According to HSE06 ΔSCF, a Ge atom (bonded to 1 N at 1.92 Å and 3 Ge at 2.43 to 2.54 Å; bonded to the added N; 1.9 Å into the Ge from the interface) at a Ge dangling bond (backed by three Ge) with N in place of the Ge (charge 0; 1.1 Å into the Ge from the interface) in a stack of Al₂O₃/Ge(001) (remark: atoms' shifts narrowly missed their lab check; one small model of the interface) has a core-level Ge 2p binding-energy shift (relative to the same atom without the defect) of 0.55 eV.

According to r2SCAN+rVV10, the etch step (*O)HfF3 + H2O(g) → *OH + HfF3(OH)(g) (H2O breaking the last Hf-O back bond; once the site has reacted with 2 HF; Hf in place of the reacting Si atom; the site also has a dative bond to *OH) on α-cristobalite SiO2(101) with 4.9 single silanols per nm² (1.63 nm² cell) (remark: the reference surface relaxed to a lower form) has a zero-point correction to the adsorption energy before reaction of 0.12 eV and a zero-point correction to the reaction energy (from the separated reactants to the separated products) of -0.01 eV.

According to r2SCAN+rVV10, the etch step H(g) → H (on the site's own Ge), with the surface's Ge-Ge parted (the first reaction of H• near the Ge-Ge back bond of (*Ge)(*GeF)GeF2; once the site has reacted with 1 F2) on F-terminated Ge(110) with one F per top-layer Ge atom (1.36 nm² cell) has a length of the new Ge-H bond in the product of 1.52 Å.

At the TASK level, a W vacancy near the amorphous Al₂O₃/monolayer WSe₂ interface (3.2 Å into the monolayer WSe2 from interface 2, at a site bonded to 6 Se) (remark: one site in one model; the carrier is trapped on other atoms nearby; the same calculation in HSE06 missed its lab check) shows a transition level above valence band of monolayer WSe2 (0/-1) of 0.51 eV.

According to PBEsol on r2SCAN+rVV10 geometries, a free-standing (111) film of 2 cation layers cut from polar orthorhombic (Pca21) ZrO2 (polar axis c, with 4 × (O replaced by 2 F) on each face per 46 Å² cell, faces named by its polarization as cut) (remark: not checked against measurements; the film left that phase as it relaxed, and what it became depends on the search; the phase may yet survive in DFT) has a vacuum level at the polarization's positive face minus that at its negative face of -0.11 eV.

According to binary-encounter-Bethe (BEB) theory on Hartree-Fock orbitals with an ωB97M-V threshold, gaseous GaCl(NH3) (name: amminechlorogallium) (remark: this method missed its lab check) has a peak total electron-impact ionization cross section of 9.77 Å².

At the HSE06 level, the Mg–Si complex (Mg_Hf–Si_Hf) in ordered Hf₀.₅Zr₀.₅O₂ (Pc) (polar orthorhombic phase, Hf and Zr in alternate (001) planes, charge -1, spin 1/2, about C1 symmetry, nucleus: Hf with 7 O at 2.08 to 2.22 Å, 3.51 Å from the atom with the most spin) (remark: this charge is never the stable one; the isotropic part lacks core polarization) shows an isotropic ¹⁷⁷Hf hyperfine coupling a of -6.93 MHz and an axial ¹⁷⁷Hf hyperfine coupling b (A∥ = a + 2b) of 0.19 MHz.

According to r2SCAN, Si_Ga-doped α-Ga₂O₃ (R-3c) at 3.12% Ga-site occupancy (1.3×10^21 cm^-3) (periodic array of neutral dopants, at the undoped r2SCAN lattice, no spin-orbit coupling) (remark: not checked against measurements) has a shift of the valence band edge on doping (aligned at the host's cores) of -0.015 eV, a spectral weight kept by the valence band edge of 95 %, a share of the valence band edge on Si of 0.0 %, a shift of the conduction band edge on doping (aligned at the host's cores) of -0.075 eV, a spectral weight kept by the conduction band edge of 99 % and a share of the conduction band edge on Si of 1.1 %.

According to ωB97M-V/SMD//B3LYP-D4 with no outer waters, the aqueous [Pt(SO₄)₂(H₂O)₂]²⁻ ion (square planar, singlet, ligand bound by 2 sulfuryl O; ligand, in any protonation state: sulfate) has a HOMO energy of -9.326 eV, a LUMO energy (may be a diffuse state) of 0.655 eV, a continuum solvation energy of -863.1 kJ/mol and a dipole moment (about the center of mass) of 22.43 D.

At the LAK on r2SCAN geometries level, an O atom (bonded to 2 In and 2 Zn; 3.58 Å from the defect) at interstitial H (charge -1; as a hydroxyl; nearest metals Zn at 2.7 Å, In at 2.7 Å, Zn at 2.8 Å, Zn at 3.1 Å and Zn at 3.1 Å) in amorphous InZnO_x (In/Zn = 1/2) (remark: such values missed their lab check; a learned potential made the glass; it may ionize in a larger cell; metals trap two of the electrons, and in HSE06 such forms are almost never as stable as charge +1; includes a lasting rearrangement of the glass) shows a quadrupole coupling C_Q of ¹⁷O of 3.22 MHz.

At the r2SCAN+rVV10 level, the etch step *Ru + *Cl → RuCl(g) (the Ru is an adatom, and takes Cl from the terrace) on RuAl(110) bearing 1.0 Cl per nm² on the terrace (1.00 nm² cell) (remark: not checked against measurements; its electronic state is in doubt; r2SCAN+rVV10's magnetism here may be an artefact) shows a reverse barrier (from the adsorbed products) of 0.48 eV.

At the r2SCAN+rVV10 level, zinc blende AlN with Y on 25% of the cation sites (stress-free, one quasi-random Al36Y12N48 cell) (remark: not checked against measurements) shows an energy relative to the wurtzite phase of -66.1 meV per formula unit.

According to r2SCAN, GaP (F-43m) with Al on 3.12% of the Ga sites (7.7×10²⁰ cm⁻³) (periodic array of neutral dopants, at the undoped r2SCAN lattice, no spin-orbit coupling) (remark: not checked against measurements) has a number of free carriers per dopant in the host's bands of 0.00.

According to HISS, C on Si's site with added H near the interface of pseudomorphic Si0.75Ge0.25 on Si(001) (3.4 Å into the Si0.75Ge0.25 from interface 1) (remark: one site in one model; the same calculation in HSE06 missed its lab check) has a transition level above valence band of Si0.75Ge0.25 (+1/0) of 0.04 eV and a transition level above valence band of Si0.75Ge0.25 (0/-1) of 1.06 eV.

At the r2SCAN ΔSCF on r2SCAN+rVV10 geometries level, a C atom (in C4H10N; bonded to 2 H, N and C; one of 2 alike) of reacted Ta(NtBu)(NEt2)3 (split into C12H29N3Ta (on Si) and C4H10N (on Si)) on clean Si(100)-p(2×2) with buckled dimers (coverage 0.42 per nm²) (remark: its lab check passed, but had no case like this; other products may be lower) shows a core-level C 1s binding energy (from the vacuum level of the adsorbate-free surface, calibrated to one measured line) of 290.45 eV.

According to r2SCAN, an O atom (neighbours Zn at 2.06 Å (which has 3 O), In at 2.12 Å (5 O), In at 2.17 Å (5 O), In at 2.33 Å (6 O); 2.72 Å from the defect) at an O vacancy (charge 0; the missing O was bonded to 1 In and 3 Zn; nearest metals Zn at 1.6 Å, Zn at 1.8 Å, Zn at 1.8 Å, In at 2.6 Å and Zn at 3.1 Å) in amorphous In-Zn oxide (In:Zn = 1:3) (remark: not checked against measurements; a learned potential made the glass; with the core hole its sign may differ) has an initial-state O 1s binding-energy shift (relative to its element's mean in the defect-free film) of 0.17 eV and an initial-state O 1s binding-energy shift (relative to the same atom without the defect) of 0.15 eV.

At the PBE0-D3(BJ)//ωB97X-D3(BJ) level, the product adduct in the gas-phase ligand-exchange reaction of MoOF₄ with TiCl₄ to give MoOClF₃ and TiCl₃F (singlet) (remark: not checked against measurements) shows an enthalpy at 298 K relative to the separated reactants of -36.5 kJ/mol.

According to HSE06, a near-interface hydrogen interstitial in SiO₂/Si(001) model 2 (3.9 Å into the amorphous SiO2 from interface 1, bonded to 1 H at charge +1, bonded to 1 H at charge -1) (remark: one site in one model; shallow levels aren't counted; its rebonding leaves an atom further out short of a bond; the defect moves or rebonds away from this site) has a stable charge with the Fermi level at the VBM of Si of 1 e and a stable charge with the Fermi level at the CBM of Si of -1 e.

According to r2SCAN+rVV10, the ligand transfer F* + Al(C2H5)3 → C2H5* + AlF(C2H5)2, which hands C2H5 to a top In atom (originally bonded to 6 F) on InF₃(011̄2) (1.17 nm² cell) has a zero-point correction to the adsorption energy before reaction of 0.03 eV and a zero-point correction to the reaction energy (from the separated reactants to the separated products) of 0.00 eV.

According to LAK on r2SCAN geometries, an H atom (neighbours Zn at 1.62 Å (which has 3 O), Zn at 1.66 Å (3 O); nearest O at 2.46 and 2.78 Å) at an O vacancy holding two H (charge 0; as two H on metals; the missing O was bonded to 2 In and 1 Zn; nearest metals Zn at 2.0 Å, In at 2.1 Å, Zn at 2.9 Å, In at 3.1 Å and Zn at 3.4 Å) in amorphous In-Ga-Zn oxide (In:Ga:Zn = 2:1:2) (remark: such values missed their lab check, which had only other elements; a learned potential made the glass; includes a lasting rearrangement of the glass) has a quadrupole coupling C_Q of ²H of 0.059 MHz and a field-gradient asymmetry η of 0.77.

According to PBEsol, the solute Sb on the (111) surface of Cu (Fm-3m) (unreconstructed, with the A step (close-packed, with a square microfacet), on the vicinal (557) surface with terraces 12.4 Å wide, one Sb per 7.6 Å of step) (remark: the same calculation in r2SCAN+rVV10 missed its lab check) has a binding energy to the step (from its best terrace site to its best step site, positive if it gathers at steps) of 0.40 eV, a change in the step energy per length (on moving the Sb from the terrace to the step) of -53 meV/Å, a log10 of the ratio of its best step site's occupancy to its best terrace site's (dilute Boltzmann estimate at 25 °C) of 6.8, a log10 of the ratio of its best step site's occupancy to its best terrace site's (dilute Boltzmann estimate at 200 °C) of 4.3 and a log10 of the ratio of its best step site's occupancy to its best terrace site's (dilute Boltzmann estimate at 400 °C) of 3.0.

According to PBEsol ΔSCF on r2SCAN geometries, an O atom (bonded to 1 Si at 1.62 Å and 1 Ru at 1.98 Å with an angle of 117°; 3.2 Å from the defect's centre; 1.9 Å into the amorphous SiO2 from the electrode's outer plane) at Si on Ru's site (in the electrode's outer plane) in a stack of a-SiO₂ between two Ru(0001) contacts (1.1 extra O/nm²) (remark: atoms' shifts narrowly missed their lab check; one small model of the interface; the shift's zero is unsure by a few tenths of an eV) has a core-level O 1s binding-energy shift (relative to the mean line 3 to 5.5 Å from the metal in the amorphous SiO2 without the defect) of -2.57 eV, an initial-state part of the O 1s shift (relative to the mean line 3 to 5.5 Å from the metal in the amorphous SiO2 without the defect) of -0.68 eV and a final-state (screening) part of the O 1s shift (relative to the mean line 3 to 5.5 Å from the metal in the amorphous SiO2 without the defect) of -1.89 eV.

According to PBEsol on r2SCAN geometries, In migration by the vacancy mechanism in Pd2Si (P-62m) (on Pd's site, paired with a vacancy of Pd, rich limits set by the pure elements or spontaneous vacancies, ignoring other compounds) (remark: the same calculation in r2SCAN missed its lab check; diffusion in real samples may be far faster) has an activation energy of diffusion with equilibrium vacancies (Pd-rich) of 2.89 eV and an activation energy of diffusion with equilibrium vacancies (Si-rich) of 1.75 eV.

According to r2SCAN+rVV10//rev-vdW-DF2, the reaction Sc(Me-amd)Cp2* → Sc(CH3NC(CH3)NCH2)Cp2* + H* on Al/Sc-terminated Al3Sc(111) precovered with 2.0 (Cp) per nm² (2.03 nm² cell, Me-amd: N,N'-dimethylacetamidinate) (remark: the same calculation in rev-vdW-DF2 missed its lab check on clean surfaces' barriers; any barrier to entering the layer is left out) has an energy of the transition state relative to the gas-phase reactant of 0.17 eV.

According to r2SCAN on HSE06 geometries, a Ca dopant on an Al site in corundum (alumina) (charge +2, spin 3/2, about C3 symmetry, nucleus: Al with 6 O at 1.85 to 1.97 Å, 1.88 Å from the atom with the most spin, mean of 3 alike) (remark: the ground state is unsure) has a quadrupole coupling eQVzz/h of ²⁷Al of -1.05 MHz and a net spin on the atom (in its Voronoi cell) of -0.004 electrons.

At the CCSD(T)//ωB97X-D3(BJ) level, gaseous Te(NHMe)(NEtMe) (name: (ethylmethylamido)(methylamido)tellurium) (remark: not checked against measurements; the ion is at best metastable) shows an adiabatic ionization energy of 7.12 eV.

At the r2SCAN level, an In atom (bonded to 6 O; 3.99 Å from the defect) at an O vacancy holding one H (charge -1; as H on metal; the missing O was bonded to 2 In, 1 Ga and 1 Zn; nearest metals Zn at 1.8 Å, Ga at 2.0 Å, In at 2.2 Å, In at 2.6 Å and In at 3.3 Å) in amorphous indium gallium zinc oxide with an atomic ratio of In:Ga:Zn = 3:2:1 (remark: such values missed their lab check, which had only other elements; a learned potential made the glass; it may ionize in a larger cell; metals trap two of the electrons, and in HSE06 such forms are almost never as stable as charge +1; includes a lasting rearrangement of the glass) shows a quadrupole coupling C_Q of ¹¹⁵In of 127 MHz and a field-gradient asymmetry η of 0.31.

According to harmonic transition-state theory on RPBE//rev-vdW-DF2, the reaction SiH3CH3* → SiH2CH3* + H* on Si-terminated PtSi(011) (axes b < a < c) precovered with 3.8 CH3 per nm² (1.58 nm² cell) (remark: the reactant is unbound in this method, so this means little) has a log10 of the forward rate constant in s⁻¹ (200 °C) of 3.9, a log10 of the forward rate constant in s⁻¹ (300 °C) of 5.2 and a log10 of the forward rate constant in s⁻¹ (400 °C) of 6.2.

According to LAK on r2SCAN geometries, a Zn atom (bonded to 4 O at 1.98 to 2.05 Å) in amorphous indium gallium zinc oxide with an atomic ratio of In:Ga:Zn = 5:1:3 (defect-free, quenched sample 5) (remark: such values missed their lab check; a learned potential made the glass; the sign means little, as η is near 1) has a quadrupole coupling C_Q of ⁶⁷Zn of 16.3 MHz.

According to rev-vdW-DF2, extra I atom on IrAl(110) (Al/Ir termination) at a pre-existing I coverage of 4.9 nm⁻² (1.02 nm² cell) has a shortest bond from adsorbate I to surface Ir of 2.77 Å and a shortest bond from adsorbate I to surface Al of 2.82 Å.

According to HSE06 on r2SCAN geometries, an H atom (neighbours Zn at 1.92 Å (which has 4 O), In at 1.95 Å (5 O), In at 2.11 Å (5 O); nearest O at 2.39 and 2.39 Å) at interstitial H (charge -1; as H on metal; nearest metals Zn at 1.9 Å, In at 1.9 Å, In at 2.1 Å, In at 3.1 Å and In at 3.2 Å) in amorphous indium gallium zinc oxide with an atomic ratio of In:Ga:Zn = 3:1:1 (remark: such values missed their lab check, which had only other elements; a learned potential made the glass; usually not the lowest form at this charge; includes a lasting rearrangement of the glass) has a quadrupole coupling C_Q of ²H of -0.028 MHz and a field-gradient asymmetry η of 0.66.

At the r2SCAN level, an O atom (bonded to 3 In; 3.99 Å from the defect) at an O vacancy holding one H (charge -1; as H on metal; the missing O was bonded to 3 In; nearest metals In at 1.8 Å, In at 2.0 Å, In at 3.0 Å, In at 3.5 Å and Zn at 3.5 Å) in amorphous In-Zn oxide (In:Zn = 2:1) (remark: such values missed their lab check; a learned potential made the glass; it may ionize in a larger cell; metals trap two of the electrons, and in HSE06 such forms are almost never as stable as charge +1; includes a lasting rearrangement of the glass) shows a quadrupole coupling C_Q of ¹⁷O of 5.54 MHz and a field-gradient asymmetry η of 0.47.